DFT results

Compound  Case  Functional  Remark  Energy of substitution [eV]
PdGeS3  Au substitutional on Pd in a sheet, 1 out of 4  LDA  doubtful: it includes the strain energy of another functional's geometry  0.26